{"compound": "Sc4SnN2Se", "space_group": "No. 187", "method": "DFT (PBEsol)", "formation energy [eV/atom]": -1.63}